First-principles data

1. m-HfO2, complex of Hf-site Al and the Cu interstitial (Al_Hf–Cu_i), charge +3, spin 1/2, about C1 symmetry, nucleus: Cu with 5 O at 1.80 to 2.36 Å, 1 Al at 2.53 Å and 1 Hf at 2.68 Å, part of the defect, 3.24 Å from the atom with the most spin: PBEsol on HSE06 geometries (remark: not checked against measurements) e²Qq/h for ⁶³Cu 63.5 MHz